Computed values

- rhombohedral MgTe (R-3m, no. 166), ε_[11-20] = +1%, uniaxial: HSE06+D3 (remark: without LO-TO splitting) highest phonon wavenumber at q = 0 (without LO–TO splitting) 259 1/cm
- monoclinic CuAgCdSiS2Te2 (C2, no. 5): DFT-LDA (remark: doubtful: the gap is so narrow that the bands may be inverted) hole eff. mass (directional harmonic avg.) 0.518 m_0
- orthorhombic MgZn2S3 (Imm2, no. 44): r²SCAN (remark: without LO-TO splitting) highest phonon wavenumber at q = 0 (without LO–TO splitting) 363 1/cm
- rhombohedral ScGaZnO4 (R3m, no. 160), biaxial ε∥ = +0.75%, (0001) plane: r²SCAN+D3(BJ)-ATM orientationally averaged electronic relative permittivity εr,∞ 4.053, isotropically averaged refractive index n(λ → ∞) 2.013, ne − no -0.033
- tetragonal In4BiSb2Se (I-42m, no. 121), (100)-plane biaxial strain: +2%, cell clamped out of plane: r²SCAN mean density of states in a window of roughly ±0.2 eV centred on EF 0.260 states/eV per atom, strain energy 7.160 meV atom⁻¹, average in-plane normal stress (+ tensile, − compressive) 1.522 GPa
- orthorhombic NbMo (Imma, no. 74): HSE mean density of states in a window of roughly ±0.4 eV centred on EF 0.593 states/eV per atom
- tetragonal AuCuGa2Te4 (I-42m, no. 121): GGA-PBEsol cell volume per atom 28.1 Å^3/atom
- tetragonal MgAgVO4 (I-4, no. 82): GGA-PBEsol isotropically averaged refractive index n(λ → ∞) 1.972, ne − no -0.315
- orthorhombic ordered Cd0.5Hg0.25Zn0.25Se0.75S0.25 (Pmm2, no. 25), biaxial ε∥ = -2.4%, (001) plane: DFT-LDA (remark: doubtful: the gap is so narrow that the bands may be crossed or inverted) calculated bandgap energy 0.04 eV
- orthorhombic CoCuPt8 (Cmmm, no. 65): WC mean density of states in a window of roughly ±0.4 eV centred on EF 1.432 states/eV per atom, spin polarisation in the vicinity of the Fermi level -16.32 %, maximum site-projected spin moment 1.948 μ_B
- trigonal ordered Ga0.5Al0.5As0.5Sb0.5 (P3m1, no. 156), at a pressure of 8 GPa: GGA-PBEsol calculated bandgap energy 0.43 eV
- monoclinic AuAlS2 (C2/c, no. 15), biaxial ε∥ = +1.5%, (001) plane: PBEsol+D3 cell volume per atom 18.5 Å^3/atom
- cubic MnS2 (Pa-3, no. 205): MACE-MPA-0 (machine-learned potential) lowest ω_opt(Γ) (< 0 if imaginary) 162.8 1/cm
- monoclinic MgLaAgP2 (Cm, no. 8): PET-OMAD-S (machine-learned potential) cell volume per atom 21.3 Å^3/atom
- Hf3W2 (R-3m), on the lattice of Ta3W2: DFT-LDA mean density of states in a window of roughly ±0.2 eV centred on EF 0.901 states/eV per atom
- rhombohedral Ga3AlBAs5 (R3m, no. 160): HSE calculated Eg^dir 0.713 eV, hole eff. mass (directional harmonic avg.) 0.167 m_0
- GaAlBAs3 (P3m1), at 5 GPa: r²SCAN (remark: without LO-TO splitting) highest phonon wavenumber at q = 0 (without LO–TO splitting) 660 1/cm
- Ti6HfSiC4 (P-6m2): GGA-PBEsol ρ(300 K) 31.0 μΩ-cm
- orthorhombic BaEuIr2Ge6 (Amm2, no. 38): r²SCAN lowest ω_opt(Γ) (< 0 if imaginary) 69.48 1/cm
- CaAg2GeS4 (I222): MS0 calculated Eg^dir 1.094 eV
- tetragonal AgCuGa4 (P4/mmm, no. 123): HSE12s calculated bandgap energy 0.00 eV
- monoclinic BaHfAs2O8 (C2/m, no. 12): GGA-PBEsol orientationally averaged electronic relative permittivity εr,∞ 3.300, isotropically averaged refractive index n(λ → ∞) 1.817
- trigonal ordered Mg0.5Zn0.5S0.75Te0.25 (P3m1, no. 156), at a pressure of 4 GPa: DFT-LDA (remark: doubtful: the gap is so narrow that the bands may be crossed or inverted) calculated bandgap energy 0.03 eV
- Ta2CrRu (P4/mmm): SCAN formation energy -0.37 eV/atom